{"compound": "Ba3V4O13", "space_group": "C2/c", "system": "Br_O defect (site 1 of 7), 1/26 substitution", "method": "HSE06", "calculated width of the largest electronic gap close to EF [eV]": 2.461, "calculated HOMO-LUMO gap [eV]": 1.488, "net μ_spin per cell [μB]": 1, "highest spin moment of any atom [μB]": 0.376}
{"compound": "CsScMnBr6(11-20) surface", "space_group": "P312", "system": "3.4 Å thick layer", "method": "HISS", "CBM depth below vacuum [eV]": 2.69}
{"compound": "Na2SrO2", "space_group": "P-3m1", "system": "(11-20) surface, 5.6 Å film", "method": "LDA", "ionization energy [eV]": 3.34}
{"compound": "BaBi2F12", "space_group": "P-1", "system": "nanosheet, 1L", "method": "HISS", "ionization energy [eV]": 13.23}
{"compound": "Ca2IrPdZn(100) surface", "space_group": "Imm2", "system": "8.3 Å thick layer", "method": "optB88-vdW", "remark": "doubtful: it includes the strain energy of another functional's geometry", "surface formation energy [J/m2]": 1.35}
{"compound": "Ta4Ru(100) surface", "space_group": "I4/m", "system": "7.2 Å thick layer", "method": "r²SCAN", "work function [eV]": 3.86}
{"compound": "ZrGe2N4", "space_group": "I-42d", "method": "WC", "remark": "doubtful: it includes the strain energy of another functional's geometry", "formation energy per atom [eV/atom]": -0.52}
{"compound": "BaCaPt(001) surface", "space_group": "P4/nmm", "system": "16.1 Å thick layer", "method": "BEEF-vdW", "electronic density of states near the Fermi level (within about 0.2 eV) [states/eV per atom]": 0.392}
{"compound": "NiS2", "system": "sheet", "method": "TASK", "ionization energy [eV]": 5.25}
{"compound": "Ca3Ag2Ge4", "space_group": "C2/m", "method": "HSE06", "electronic density of states near the Fermi level (within about 0.2 eV) [states/eV per atom]": 0.312}
{"compound": "Ag2HgSiOTe2Se", "space_group": "Cm", "method": "SevenNet-0 (machine-learned potential)", "formation energy per atom [eV/atom]": -0.43}
{"compound": "Ca2Pd6As3(10-10) surface", "space_group": "P-62m", "system": "6.3 Å thick layer", "method": "rev-vdW-DF2", "electronic density of states near the Fermi level (within about 0.2 eV) [states/eV per atom]": 0.703}
{"compound": "Ti5Ru2C3", "space_group": "R-3m", "system": "neutral V_Ti defect (site 1 of 3), 40-atom host supercell, chemical potentials taken from the elemental phases", "method": "r²SCAN", "formation enthalpy [eV]": 7.62}
{"compound": "ordered InP0.25As0.75(10-10) surface", "space_group": "R-3m", "system": "5.7 Å thick layer", "method": "PBEsol", "calculated electronic band gap [eV]": 0.00}
{"compound": "L10 VRh", "system": "Nb_Rh defect, 1/16 substitution", "method": "r2SCAN-L", "remark": "doubtful: it includes the strain energy of another functional's geometry", "substitution energy [eV]": 1.07}
{"compound": "Ag2SnSiTe4", "space_group": "Fmm2", "system": "Al_Sn defect, 1/4 substitution", "method": "r²SCAN", "lattice constant a [angstrom]": 8.493, "b-axis lattice constant [angstrom]": 9.954, "unit-cell parameter c [angstrom]": 11.96, "mean dopant-site bond length (CN = 4) [angstrom]": 2.713, "ΔV_atom/V_atom [%]": -1.278}
{"compound": "Nb4AlC2P", "space_group": "P-6m2", "method": "PBEsol", "calculated electronic band gap [eV]": 0.00}
{"compound": "TaPd(100) surface", "space_group": "P4/nmm", "system": "6.6 Å thick layer", "method": "r2SCAN+SOC", "electronic density of states near the Fermi level (within about 0.2 eV) [states/eV per atom]": 1.156}
{"compound": "ZrNi3Zn2", "space_group": "P-3m1", "method": "PBEsol", "electronic density of states near the Fermi level (within about 0.4 eV) [states/eV per atom]": 0.639}
{"compound": "paraguanajuatite (dibismuth triselenide)", "system": "Co_Bi defect, 1/14 substitution", "method": "PBEsol+DMFT", "largest paramagnetic-state d-shell local moment at long times [μB]": 0.074, "highest instantaneous on-site magnetic moment of the d electrons [μB]": 1.284}
{"compound": "AuSnBi(110) surface", "space_group": "F-43m", "system": "4.8 Å thick layer", "method": "PET-OMAD-S (machine-learned potential)", "surface formation energy [J/m2]": 0.39}
{"compound": "Ge3SeS2", "space_group": "Ima2", "method": "PET-MAD-S 1.6 (machine-learned potential)", "remark": "doubtful: it includes the strain energy of another functional's geometry", "formation energy per atom [eV/atom]": -0.14}
{"compound": "Nb3WMo2", "space_group": "Imma", "method": "r²SCAN", "lattice constant a [angstrom]": 4.559, "b-axis lattice constant [angstrom]": 6.447, "unit-cell parameter c [angstrom]": 13.65, "mass per unit volume [g cm⁻³]": 10.83, "mean nearest-neighbour (NN) spacing [angstrom]": 2.783, "minimum nearest-neighbour distance [angstrom]": 2.779}
{"compound": "BaNbRhO6", "space_group": "P312", "method": "SevenNet-0 (machine-learned potential)", "bulk modulus B [GPa]": 75}
{"compound": "BaCa4Zn", "space_group": "P4/mmm", "method": "r2SCAN+SOC", "electronic density of states near the Fermi level (within about 0.4 eV) [states/eV per atom]": 1.077}
{"compound": "Ta2Ir2AlSb", "space_group": "Fdd2", "system": "neutral Ta_Al defect, supercell of 24 atoms", "method": "HSE06", "calculated width of the largest electronic gap close to EF [eV]": 0.436, "calculated HOMO-LUMO gap [eV]": 0.000}
{"compound": "alpha-phosphorus(V) nitride", "space_group": "C2/c", "system": "C_N defect (site 2 of 3), 1/20 substitution", "method": "HSE06", "lattice constant a [angstrom]": 8.144, "b-axis lattice constant [angstrom]": 5.876, "unit-cell parameter c [angstrom]": 9.197, "mean dopant-site bond length (CN = 2) [angstrom]": 1.657, "ΔV_atom/V_atom [%]": 0.578}
{"compound": "Ca2Pt4CuGe3", "space_group": "P-4m2", "method": "r²SCAN", "lattice constant a [angstrom]": 4.164, "unit-cell parameter c [angstrom]": 10.53}
{"compound": "Ti2Ru5Al3(110) surface", "space_group": "P2/m", "system": "5.5 Å thick layer", "method": "PBEsol+DMFT", "largest paramagnetic-state d-shell local moment at long times [μB]": 0.171, "highest instantaneous on-site magnetic moment of the d electrons [μB]": 1.549, "quasiparticle mass enhancement factor m*/mb": 1.197}
{"compound": "NaTmS2(11-20) surface", "space_group": "R-3m", "system": "3.9 Å thick layer", "method": "r²SCAN", "surface formation energy [J/m2]": 0.73}
{"compound": "Na2CdSiSe4", "space_group": "I-42m", "method": "PBEsol", "average electron effective mass [m_0]": 0.19}
{"compound": "Cr4SnSe8", "space_group": "R-3m", "method": "r²SCAN", "electronic density of states near the Fermi level (within about 0.4 eV) [states/eV per atom]": 0.391, "near-EF spin polarization [%]": 58.70, "highest spin moment of any atom [μB]": 3.044}